Computed values

According to DFT-r2SCAN, cubic BaSrHf2O6 (Fm-3m) has a formation enthalpy of -3.63 eV atom⁻¹.